Relaxed structures from a DFT study of Ge on Si's site near the interface of SiO2 on Si0.75Ge0.25(001) strained to Si

They can include metastable forms and reference structures, such as a clean host or a free molecule. Learned potentials proposed many of the starting structures, and made any amorphous part.

A periodic cell (Ge21H6O69Si112), relaxed in r2SCAN:
208
Lattice="10.8886 0 0 0 10.8886 0 0.5327 0.1803 30.2467" pbc="T T T"
O 2.789 8.199 0.183
O 8.342 2.763 0.289
Si 4.416 4.128 0.625
Si 1.63 7.105 0.611
Si 3.903 9.332 0.635
Si 1.302 1.319 0.732
Si 7.268 1.619 0.798
Si 7.467 7.408 0.758
Si 9.154 9.14 0.758
Si 9.469 3.822 0.858
Si 2.807 5.416 1.836
Si 5.583 8.23 1.927
Si 2.825 0.059 1.992
Si 8.334 5.562 1.979
Si 0.092 8.226 1.988
Si 5.685 2.805 2.071
Si 8.297 10.88 2.111
Si 0.053 2.63 2.198
Si 4.204 6.792 3.243
Si 4.221 1.426 3.335
Si 1.51 4.088 3.331
Si 7.01 4.183 3.407
Si 9.701 6.835 3.398
Si 1.471 9.573 3.36
Si 6.851 9.571 3.407
Si 9.618 1.301 3.536
Si 2.882 2.779 4.722
Ge 5.535 5.475 4.743
Si 2.876 8.185 4.653
Si 8.293 8.212 4.72
Ge 5.514 0.041 4.794
Si 8.314 2.78 4.789
Ge 0.146 5.431 4.768
Ge 0.128 10.841 4.855
Ge 1.543 6.852 6.135
Si 4.158 9.516 6.141
Ge 1.526 1.414 6.16
Ge 6.934 1.429 6.181
Si 4.198 4.1 6.16
Si 9.668 4.079 6.186
Ge 6.944 6.861 6.152
Si 9.61 9.498 6.199
Si 8.305 5.448 7.524
Si 2.874 5.464 7.545
Si 5.545 8.213 7.533
Si 11.007 8.17 7.534
Si 2.849 10.887 7.535
Si 11.019 2.743 7.563
Si 5.551 2.775 7.553
Si 8.295 10.906 7.553
Si 4.189 1.396 8.873
Si 9.642 1.387 8.922
Si 1.518 4.086 8.897
Si 6.953 4.1 8.902
Si 4.208 6.847 8.914
Si 9.655 6.807 8.883
Si 1.48 9.53 8.89
Si 6.918 9.552 8.899
Si 8.298 8.178 10.222
Si 2.885 2.753 10.273
Si 8.302 2.762 10.295
Ge 11.005 5.418 10.273
Ge 5.575 5.453 10.293
Si 2.851 8.215 10.277
Ge 5.527 10.926 10.273
Ge 10.998 10.874 10.298
Si 9.598 9.486 11.648
Ge 1.536 1.385 11.682
Ge 6.894 1.43 11.705
Si 4.221 4.082 11.695
Si 9.659 4.077 11.706
Ge 1.515 6.806 11.674
Ge 6.98 6.844 11.698
Si 4.167 9.581 11.683
Si 11.04 2.73 13.05
Si 10.939 8.116 13.008
Si 5.558 8.248 12.996
Si 8.226 10.837 12.987
Si 2.912 5.445 13.068
Si 8.337 5.443 13.097
Si 2.86 10.916 13.135
Si 5.539 2.795 13.162
Si 9.609 1.301 14.254
Si 1.421 9.442 14.315
Si 1.556 4.069 14.408
Si 4.269 6.899 14.37
Si 6.881 9.539 14.425
Si 6.979 4.146 14.504
Si 9.65 6.811 14.498
Si 4.186 1.431 14.559
Si 10.899 10.761 15.587
Si 8.376 2.663 15.705
Si 2.809 8.172 15.7
Ge 11.093 5.422 15.818
Ge 5.769 5.751 15.838
Si 8.274 8.23 15.799
Si 3.027 2.984 15.942
Ge 5.582 10.928 15.9
O 1.078 0.896 16.299
Si 10.082 3.627 16.983
Si 7.299 1.168 17.149
Si 4.208 4.613 17.078
Si 1.818 6.587 17.119
Si 3.962 9.626 17.094
Si 9.42 9.764 17.093
Si 0.815 2.015 17.442
O 2.322 2.634 17.444
Ge 6.94 7.189 17.489
O 3.03 5.617 17.648
O 8.372 10.914 17.649
H 3.034 10.551 17.803
O 5.014 3.984 18.345
H 9.661 3.99 18.348
O 1.11 7.23 18.436
O 9.995 8.977 18.416
O 6.794 2.009 18.453
Si 5.348 8.576 18.605
O 11.21 1.221 18.763
Si 6.316 3.412 19.102
O 7.548 4.475 19.124
O 9.594 6.422 19.169
Si 10.632 7.68 19.163
Si 8.013 6.028 19.354
O 5.953 9.861 19.455
O 4.755 7.544 19.745
Si 10.919 1.246 20.349
O 5.842 3.127 20.605
O 9.327 1.184 20.703
O 11.035 8.14 20.66
O 0.661 2.616 20.901
O 7.745 6.324 20.94
O 4.649 0.801 20.998
Si 5.644 10.421 20.95
O 0.698 10.785 20.965
O 3.252 2.981 21.222
Si 4.564 7.679 21.354
Si 4.709 2.355 21.455
O 1.59 4.977 21.641
Si 10.931 9.446 21.608
O 7.036 10.911 21.583
O 3.042 7.274 21.709
Si 8.597 0.267 21.835
Si 1.78 3.356 21.791
O 4.934 9.207 21.769
O 9.35 9.722 21.861
O 5.523 6.676 22.172
Si 7.014 6.099 22.373
Si 2.344 6.082 22.552
O 6.979 4.542 22.835
O 5.193 2.534 22.992
O 0.79 9.171 23.004
O 8.763 0.988 23.264
O 1.536 2.825 23.295
O 3.492 5.26 23.344
O 7.717 6.942 23.561
O 1.373 6.707 23.673
Si 6.199 3.504 23.816
H 1.996 3.234 24.035
Si 0.668 8.068 24.175
O 10.025 7.719 24.447
Si 8.098 1.221 24.711
O 7.207 2.569 24.659
O 5.352 4.374 24.888
Si 3.932 5.135 24.885
Si 8.589 7.193 24.895
O 7.196 10.806 25.106
O 2.754 4.223 25.54
O 1.327 8.637 25.518
O 4.058 6.59 25.566
O 8.728 5.803 25.729
O 9.311 1.455 25.753
O 7.948 8.345 25.837
O 5.428 8.866 25.907
H 2.797 10.633 26.039
Si 6.898 9.546 26.091
O 0.731 2.743 26.375
Si 4.536 7.71 26.636
Si 2.125 9.477 26.643
Si 2.002 3.624 26.839
Si 10.139 2.267 26.872
O 9.327 3.629 27.233
Si 8.937 5.206 27.221
O 3.24 8.451 27.261
O 3.057 2.685 27.621
O 5.179 4.282 27.631
O 7.029 10.109 27.611
O 5.381 1.579 27.796
O 1.583 4.867 27.774
O 5.399 6.933 27.776
O 1.089 10.005 27.769
O 7.554 5.385 28.029
O 10.125 6.061 27.951
O 10.348 1.231 28.106
Si 4.544 2.901 28.212
Si 5.981 5.523 28.325
Ge 6.148 0.275 28.664
Si 0.547 5.58 28.784
Si 11.037 10.819 28.801
O 9.942 9.798 29.433
O 1.344 6.784 29.513
O 4.957 10.21 29.489
H 7.732 7.337 29.57
O 7.293 1.02 29.708
O 4.495 3.113 29.82
O 10.934 4.487 29.855
O 5.747 5.414 29.933
H 2.395 2.483 30.048
O 1.004 0.41 30.08

A periodic cell (Ge21H6O69Si112), relaxed in r2SCAN:
208
Lattice="10.8886 0 0 0 10.8886 0 0.5327 0.1803 30.2467" pbc="T T T"
O 8.005 3.069 0.001
O 2.69 8.284 0.153
Si 6.639 2.195 0.264
Si 1.231 1.301 0.65
Si 1.557 7.183 0.593
Si 3.849 9.37 0.6
O 7.157 0.69 0.659
Si 9.258 3.888 0.726
Si 9.092 9.097 0.722
Si 4.328 4.553 0.75
Si 7.404 7.388 0.821
Si 2.779 0.114 1.942
Si 5.49 8.246 1.941
Si 8.089 10.866 1.877
Si 10.797 2.67 2.017
Si 8.269 5.571 2.029
Si 2.696 5.652 1.965
Si 10.896 8.261 1.975
Si 5.494 3.04 2.088
Si 1.376 4.119 3.248
Si 9.422 1.353 3.327
Si 4.133 1.503 3.29
Si 4.127 6.916 3.349
Si 1.4 9.636 3.312
Si 6.925 4.25 3.442
Si 9.647 6.865 3.402
Si 6.776 9.609 3.364
Ge 5.444 0.108 4.74
Si 2.761 2.826 4.667
Si 8.234 2.807 4.743
Si 2.787 8.303 4.694
Si 8.223 8.256 4.692
Ge 10.848 10.909 4.716
Ge 0.083 5.458 4.757
Ge 5.45 5.534 4.778
Ge 1.388 1.451 6.079
Si 4.095 4.13 6.133
Ge 1.477 6.892 6.121
Ge 6.873 6.922 6.149
Si 4.094 9.613 6.141
Ge 6.869 1.464 6.153
Si 9.589 4.108 6.155
Si 9.537 9.55 6.153
Si 2.744 0.072 7.497
Si 8.227 0.054 7.528
Si 5.473 2.81 7.517
Si 10.941 2.782 7.537
Si 2.805 5.505 7.534
Si 8.235 5.488 7.5
Si 10.934 8.217 7.499
Si 5.475 8.277 7.522
Si 4.108 1.443 8.847
Si 9.577 1.419 8.9
Si 1.45 4.12 8.877
Si 6.881 4.133 8.873
Si 9.59 6.847 8.857
Si 4.149 6.886 8.895
Si 1.415 9.568 8.86
Si 6.86 9.594 8.89
Ge 5.456 0.077 10.249
Si 8.241 8.21 10.208
Si 2.823 2.796 10.26
Si 8.237 2.794 10.269
Ge 5.518 5.488 10.275
Ge 10.943 5.456 10.251
Si 2.791 8.252 10.253
Ge 10.936 10.904 10.28
Si 9.55 9.51 11.639
Ge 1.485 1.407 11.662
Ge 6.842 1.455 11.686
Si 4.173 4.11 11.684
Si 9.604 4.102 11.683
Ge 1.465 6.835 11.653
Ge 6.934 6.867 11.683
Si 4.117 9.604 11.665
Si 10.989 2.752 13.029
Si 10.896 8.136 13.002
Si 5.515 8.271 12.98
Si 8.178 10.863 12.978
Si 2.866 5.477 13.051
Si 8.292 5.463 13.084
Si 2.813 10.937 13.118
Si 5.497 2.816 13.151
Si 9.572 1.316 14.249
Si 1.388 9.459 14.309
Si 1.516 4.086 14.381
Si 4.238 6.915 14.358
Si 6.842 9.553 14.419
Si 4.154 1.435 14.544
Si 6.947 4.157 14.496
Si 9.614 6.819 14.491
Si 10.868 10.774 15.587
Si 8.342 2.672 15.708
Si 2.787 8.19 15.691
Ge 11.056 5.419 15.81
Ge 5.744 5.763 15.828
Si 8.24 8.241 15.791
Si 3.007 3.006 15.9
Ge 5.54 10.929 15.906
O 1.054 0.892 16.31
Si 10.062 3.614 16.989
Si 7.264 1.17 17.148
Si 4.188 4.617 17.064
Si 1.797 6.59 17.086
Si 3.941 9.613 17.123
Si 9.39 9.768 17.093
O 2.317 2.658 17.405
Si 0.822 2.021 17.45
Ge 6.921 7.184 17.484
O 3.006 5.621 17.625
O 8.344 10.92 17.644
H 3.009 10.534 17.831
O 4.977 3.976 18.337
H 9.647 3.978 18.354
O 1.098 7.249 18.396
O 9.969 8.979 18.415
O 6.75 1.996 18.458
Si 5.336 8.546 18.634
O 0.429 1.253 18.813
Si 6.277 3.404 19.102
O 7.516 4.462 19.096
O 9.593 6.405 19.108
Si 10.621 7.672 19.136
Si 8.016 6.004 19.326
O 5.969 9.817 19.482
O 4.77 7.502 19.781
Si 11.005 1.188 20.391
O 5.821 3.132 20.613
O 11.043 8.086 20.638
O 9.401 1.087 20.663
O 7.808 6.277 20.924
Si 5.716 10.353 20.998
O 0.777 10.704 20.966
O 4.746 0.748 21.075
O 0.72 2.521 21.055
O 3.307 2.865 21.421
Si 4.634 7.604 21.401
Si 4.799 2.298 21.543
Si 11.006 9.37 21.621
O 7.129 10.819 21.602
Si 8.687 0.209 21.835
O 1.677 4.878 21.8
O 3.135 7.159 21.805
O 5.011 9.133 21.815
O 9.441 9.669 21.928
Si 1.832 3.256 21.96
O 5.613 6.596 22.19
Si 7.117 6.048 22.376
Si 2.464 5.98 22.688
O 7.117 4.498 22.862
O 5.392 2.461 23.044
O 0.902 9.053 22.986
O 8.897 1.015 23.209
O 1.559 2.754 23.471
O 3.603 5.153 23.49
O 7.846 6.918 23.526
O 1.517 6.639 23.808
Si 6.384 3.447 23.869
H 2.055 3.139 24.201
Si 0.789 8.016 24.219
O 10.149 7.654 24.492
Si 8.323 1.194 24.701
O 7.418 2.538 24.714
Si 8.694 7.136 24.884
O 5.535 4.289 24.961
Si 4.102 5.019 25.017
O 7.437 10.758 25.055
O 1.447 8.661 25.528
O 9.607 1.422 25.669
O 2.975 4.083 25.729
O 8.781 5.719 25.687
O 4.234 6.476 25.691
O 8.054 8.281 25.83
O 5.555 8.817 25.772
Si 7.019 9.517 26.027
H 2.907 10.644 26.112
O 1.072 2.502 26.644
Si 4.721 7.705 26.624
Si 2.263 9.455 26.675
Si 10.364 2.17 26.888
Si 2.365 3.399 27.067
O 9.552 3.561 27.164
Si 9.138 5.143 27.158
O 3.407 8.429 27.242
O 7.016 10.144 27.504
O 3.614 2.539 27.733
O 10.454 5.967 27.682
O 5.422 4.409 27.773
O 5.69 7.059 27.79
O 1.21 9.932 27.82
O 1.856 4.585 28.046
O 10.352 1.099 28.117
O 7.83 5.416 28.1
Si 6.252 5.657 28.412
Si 4.843 3.147 28.628
Si 0.705 5.489 28.742
Si 11.065 10.69 28.803
O 6.158 2.297 29.18
Ge 6.853 9.777 29.236
O 9.963 9.633 29.371
O 1.425 6.736 29.473
O 5.072 10.133 29.485
H 7.802 7.241 29.63
H 2.319 2.329 29.836
O 10.79 4.589 29.804
O 4.101 3.728 29.947
O 5.911 5.604 30.023
O 0.922 0.286 30.149

A periodic cell (Ge21H6O69Si112), relaxed in HSE06:
208
Lattice="10.8886 0 0 0 10.8886 0 0.5327 0.1803 30.2467" pbc="T T T"
O 2.799 8.18 0.216
O 8.341 2.754 0.32
Si 4.423 4.129 0.638
Si 1.639 7.088 0.635
Si 1.306 1.294 0.744
Si 3.91 9.312 0.666
Si 7.27 1.607 0.818
Si 7.476 7.396 0.791
Si 9.164 9.131 0.779
Si 9.47 3.81 0.883
Si 2.82 5.409 1.859
Si 2.82 0.034 2.013
Si 8.337 5.547 2.006
Si 0.097 8.209 2.004
Si 5.59 8.214 1.952
Si 5.683 2.793 2.082
Si 8.3 10.868 2.127
Si 0.062 2.612 2.207
Si 4.217 1.413 3.343
Si 1.518 4.072 3.34
Si 4.209 6.782 3.264
Si 7.009 4.168 3.42
Si 9.704 6.822 3.413
Si 1.472 9.553 3.378
Si 6.858 9.559 3.421
Si 9.622 1.29 3.546
Si 2.885 2.766 4.731
Si 2.88 8.172 4.668
Si 8.297 8.201 4.73
Ge 5.513 0.031 4.8
Si 8.317 2.768 4.796
Ge 0.152 5.415 4.775
Ge 5.537 5.461 4.756
Ge 0.128 10.827 4.865
Ge 1.545 6.838 6.144
Si 4.16 9.505 6.149
Ge 1.527 1.402 6.167
Ge 6.936 1.417 6.186
Si 4.198 4.087 6.169
Si 9.67 4.066 6.191
Ge 6.947 6.85 6.16
Si 9.61 9.485 6.209
Si 8.309 5.435 7.527
Si 5.545 8.203 7.538
Si 11.007 8.158 7.537
Si 2.851 10.875 7.539
Si 11.018 2.732 7.567
Si 5.553 2.764 7.556
Si 2.876 5.45 7.552
Si 8.295 10.894 7.557
Si 4.189 1.386 8.872
Si 9.64 1.377 8.921
Si 1.518 4.073 8.898
Si 6.955 4.087 8.901
Si 4.207 6.837 8.914
Si 9.655 6.796 8.883
Si 1.481 9.517 8.888
Si 6.919 9.541 8.9
Si 8.298 8.166 10.216
Si 2.885 2.741 10.268
Si 8.301 2.75 10.292
Ge 5.577 5.442 10.287
Ge 11.006 5.409 10.27
Si 2.85 8.204 10.274
Ge 5.528 10.916 10.271
Ge 10.997 10.863 10.292
Si 9.598 9.475 11.64
Ge 1.536 1.372 11.674
Ge 6.894 1.42 11.705
Si 4.221 4.07 11.686
Si 9.656 4.067 11.698
Ge 1.515 6.796 11.673
Ge 6.979 6.835 11.691
Si 4.163 9.572 11.677
Si 11.037 2.72 13.035
Si 10.936 8.11 13.002
Si 5.552 8.238 12.983
Si 8.228 10.822 12.979
Si 2.915 5.432 13.058
Si 8.335 5.432 13.086
Si 2.859 10.905 13.128
Si 5.533 2.786 13.155
Si 9.612 1.29 14.237
Si 1.421 9.435 14.309
Si 1.553 4.056 14.388
Si 4.266 6.889 14.357
Si 6.875 9.526 14.41
Si 4.179 1.42 14.549
Si 6.974 4.137 14.488
Si 9.642 6.804 14.482
Si 10.894 10.753 15.575
Si 8.372 2.65 15.676
Si 2.808 8.159 15.688
Ge 11.09 5.413 15.787
Ge 5.767 5.744 15.824
Si 8.257 8.213 15.783
Si 3.014 2.972 15.926
Ge 5.577 10.914 15.884
O 1.06 0.871 16.318
Si 10.073 3.621 16.947
Si 7.297 1.16 17.124
Si 4.2 4.6 17.057
Si 1.812 6.572 17.098
Si 3.962 9.611 17.083
Si 9.404 9.75 17.063
Si 0.802 2.014 17.434
O 2.307 2.629 17.422
Ge 6.932 7.176 17.485
O 3.022 5.604 17.623
O 8.366 10.904 17.617
H 3.032 10.536 17.783
O 5.014 3.974 18.317
H 9.638 4 18.301
O 6.795 2.01 18.42
O 1.094 7.211 18.408
O 9.985 8.955 18.374
Si 5.342 8.569 18.605
O 11.192 1.262 18.773
Si 6.31 3.402 19.081
O 7.54 4.465 19.117
Si 10.625 7.673 19.137
O 9.587 6.417 19.168
Si 8.01 6.013 19.353
O 5.939 9.856 19.45
O 4.759 7.542 19.752
Si 10.911 1.265 20.357
O 5.826 3.111 20.577
O 11.037 8.156 20.621
O 9.323 1.201 20.721
O 0.654 2.624 20.921
O 7.747 6.3 20.939
Si 5.639 10.417 20.944
O 4.64 0.792 20.992
O 0.689 10.795 20.951
O 3.244 2.974 21.221
Si 4.702 2.346 21.44
Si 4.576 7.679 21.36
Si 10.923 9.452 21.578
O 7.033 10.911 21.566
O 1.598 4.976 21.661
O 3.058 7.265 21.715
Si 8.59 0.262 21.83
Si 1.783 3.356 21.803
O 4.935 9.209 21.769
O 9.343 9.72 21.824
O 5.546 6.694 22.182
Si 7.027 6.094 22.378
Si 2.35 6.087 22.563
O 6.964 4.541 22.841
O 5.194 2.526 22.971
O 0.77 9.172 22.976
O 8.753 0.948 23.274
O 1.548 2.82 23.304
O 3.49 5.268 23.363
O 7.756 6.919 23.559
O 1.374 6.727 23.668
Si 6.189 3.491 23.809
H 1.989 3.239 24.047
Si 0.672 8.089 24.164
O 10.038 7.737 24.476
O 7.2 2.552 24.64
Si 8.092 1.209 24.714
O 5.333 4.337 24.89
Si 3.93 5.122 24.9
Si 8.606 7.193 24.903
O 7.191 10.805 25.134
O 1.352 8.684 25.481
O 2.742 4.225 25.554
O 4.077 6.569 25.583
O 9.307 1.467 25.746
O 8.753 5.812 25.747
O 7.941 8.341 25.83
O 5.428 8.853 25.93
Si 6.895 9.538 26.107
H 2.818 10.652 26.09
O 0.733 2.73 26.395
Si 2.131 9.482 26.647
Si 4.536 7.695 26.65
Si 10.136 2.259 26.875
Si 2 3.617 26.854
O 9.333 3.626 27.239
Si 8.948 5.204 27.234
O 3.23 8.434 27.253
O 3.065 2.688 27.629
O 5.204 4.263 27.647
O 7.018 10.098 27.627
O 5.37 1.563 27.841
O 1.576 4.848 27.795
O 5.39 6.916 27.795
O 1.077 9.983 27.768
O 7.56 5.39 28.03
O 10.131 6.048 27.978
O 10.336 1.206 28.094
Si 4.546 2.897 28.233
Si 5.99 5.512 28.337
Ge 6.15 0.261 28.691
Si 0.55 5.564 28.809
Si 11.033 10.805 28.801
O 1.357 6.756 29.542
O 9.95 9.787 29.456
O 4.977 10.194 29.532
H 7.744 7.32 29.605
O 7.291 1.012 29.731
O 4.477 3.129 29.834
O 10.931 4.48 29.883
O 5.761 5.402 29.944
O 1.004 0.412 30.068
H 2.434 2.448 30.076

A periodic cell (Ge21H6O69Si112), relaxed in HSE06:
208
Lattice="10.8886 0 0 0 10.8886 0 0.5327 0.1803 30.2467" pbc="T T T"
O 8.319 2.663 0.254
Si 3.759 9.567 0.324
Si 1.658 7.175 0.536
Si 4.415 4.151 0.635
Si 1.261 1.346 0.711
Si 7.199 1.542 0.758
Si 9.458 3.716 0.818
Si 7.634 7.288 0.811
Si 9.201 9.114 0.759
O 5.123 8.955 0.912
Si 2.85 5.491 1.816
Si 2.812 0.12 1.936
Si 8.436 5.457 2.01
Si 0.144 8.227 1.979
Si 5.71 2.814 2.057
Si 5.86 8.071 2.091
Si 8.304 10.85 2.09
Si 0.056 2.621 2.201
Si 4.263 1.42 3.302
Si 1.546 4.104 3.288
Si 4.259 6.778 3.272
Si 1.535 9.566 3.327
Si 7.045 4.15 3.418
Si 9.781 6.8 3.394
Si 9.632 1.268 3.52
Si 6.982 9.543 3.504
Si 2.933 8.193 4.65
Si 2.916 2.774 4.684
Ge 5.548 0.028 4.781
Si 8.347 2.748 4.79
Ge 0.208 5.409 4.777
Ge 5.584 5.45 4.76
Si 8.403 8.17 4.766
Ge 0.174 10.826 4.829
Ge 1.559 1.414 6.137
Ge 1.598 6.848 6.13
Si 4.2 9.514 6.144
Ge 6.963 1.411 6.184
Si 4.23 4.076 6.154
Si 9.702 4.061 6.177
Ge 6.993 6.843 6.162
Si 9.693 9.482 6.218
Si 2.916 5.45 7.539
Si 8.345 5.424 7.527
Si 0.179 8.153 7.549
Si 5.583 8.203 7.53
Si 2.88 10.885 7.523
Si 8.335 10.885 7.543
Si 0.161 2.73 7.555
Si 5.581 2.76 7.553
Si 4.215 1.386 8.869
Si 9.67 1.375 8.912
Si 1.548 4.076 8.886
Si 6.984 4.083 8.9
Si 4.243 6.836 8.908
Si 9.69 6.793 8.878
Si 1.526 9.523 8.892
Si 6.955 9.539 8.893
Si 8.327 8.161 10.212
Si 2.909 2.743 10.262
Si 8.327 2.743 10.291
Ge 5.605 5.44 10.286
Ge 11.034 5.404 10.269
Si 2.886 8.203 10.276
Ge 5.555 10.912 10.264
Ge 11.025 10.861 10.288
Si 9.62 9.475 11.636
Ge 1.558 1.375 11.671
Ge 6.912 1.418 11.705
Si 4.241 4.071 11.684
Si 9.678 4.066 11.697
Ge 1.538 6.797 11.673
Ge 7.003 6.836 11.691
Si 4.192 9.572 11.68
Si 11.056 2.718 13.036
Si 10.952 8.111 13.002
Si 5.573 8.235 12.989
Si 8.245 10.816 12.978
Si 2.933 5.428 13.061
Si 8.353 5.43 13.086
Si 2.877 10.905 13.127
Si 5.546 2.784 13.156
Si 9.625 1.289 14.235
Si 1.434 9.439 14.31
Si 1.568 4.054 14.394
Si 4.279 6.888 14.361
Si 6.891 9.524 14.416
Si 6.985 4.138 14.487
Si 9.653 6.807 14.484
Si 4.188 1.423 14.556
Si 10.898 10.75 15.578
Si 8.38 2.648 15.67
Si 2.814 8.156 15.689
Ge 11.1 5.414 15.785
Ge 5.773 5.737 15.832
Si 8.259 8.204 15.796
Si 3.011 2.964 15.947
Ge 5.588 10.915 15.886
O 1.052 0.872 16.332
Si 10.07 3.63 16.944
Si 7.305 1.165 17.127
Si 4.202 4.597 17.067
Si 1.814 6.572 17.106
Si 3.965 9.613 17.077
Si 9.407 9.746 17.067
Si 0.783 2.014 17.447
O 2.293 2.623 17.439
Ge 6.927 7.173 17.505
O 3.028 5.606 17.628
O 8.37 10.904 17.619
H 3.033 10.543 17.768
O 5.023 3.983 18.329
H 9.619 4.022 18.289
O 6.809 2.023 18.419
O 1.087 7.203 18.415
O 9.988 8.954 18.378
Si 5.323 8.568 18.613
O 11.132 1.26 18.773
Si 6.315 3.405 19.096
Si 10.622 7.674 19.149
O 7.54 4.472 19.158
O 9.577 6.425 19.198
Si 8.001 6.023 19.39
O 5.909 9.859 19.457
O 4.725 7.545 19.754
Si 10.872 1.273 20.364
O 5.819 3.095 20.584
O 11.036 8.167 20.629
O 9.295 1.22 20.78
O 0.634 2.638 20.889
O 4.609 0.794 21.007
O 7.73 6.324 20.974
Si 5.605 10.417 20.953
O 0.662 10.808 20.951
O 3.225 2.99 21.203
Si 4.675 2.353 21.441
Si 4.535 7.678 21.363
O 1.556 4.984 21.627
Si 10.902 9.464 21.582
O 7.002 10.904 21.57
O 3.013 7.276 21.718
Si 1.757 3.367 21.779
O 4.899 9.206 21.773
O 9.319 9.719 21.822
Si 8.553 0.253 21.864
O 5.499 6.683 22.179
Si 6.99 6.115 22.406
Si 2.286 6.095 22.546
O 6.945 4.557 22.863
O 5.153 2.55 22.974
O 0.744 9.192 22.985
O 8.671 0.886 23.335
O 1.512 2.82 23.272
O 3.417 5.266 23.35
O 1.28 6.724 23.634
O 7.674 6.962 23.601
Si 6.152 3.506 23.818
H 1.956 3.214 24.027
Si 0.609 8.094 24.156
O 9.963 7.801 24.469
O 7.141 2.552 24.655
Si 8.012 1.194 24.771
O 5.288 4.371 24.881
Si 3.858 5.104 24.882
Si 8.542 7.247 24.936
O 7.109 10.821 25.262
O 2.701 4.16 25.522
O 1.309 8.646 25.484
O 3.931 6.545 25.585
O 8.736 5.85 25.747
O 9.242 1.472 25.776
O 5.37 8.773 25.833
O 7.892 8.372 25.904
H 2.766 10.653 25.993
Si 6.778 9.524 26.19
O 0.671 2.727 26.381
Si 4.463 7.673 26.61
Si 2.094 9.5 26.601
Si 1.93 3.625 26.835
Si 10.079 2.274 26.885
O 9.295 3.653 27.24
Si 8.899 5.228 27.23
O 3.21 8.487 27.241
O 2.958 2.732 27.686
O 5.156 4.215 27.652
O 1.49 4.905 27.704
O 1.066 10.038 27.729
O 6.694 9.994 27.735
O 5.3 6.883 27.76
O 5.191 1.492 27.916
O 7.493 5.401 27.989
O 10.053 6.075 28.017
O 10.295 1.229 28.112
Si 4.46 2.876 28.265
Si 5.927 5.491 28.306
Si 11.388 5.568 28.785
Si 11.016 10.826 28.782
Ge 5.753 10.988 28.873
O 9.965 9.775 29.436
O 1.328 6.746 29.522
H 7.718 7.259 29.666
O 7.05 0.922 29.777
O 10.918 4.435 29.832
O 4.41 3.155 29.867
O 5.737 5.41 29.919
O 1.002 0.42 30.049
H 2.347 2.512 30.035
O 3.245 8.527 30.233
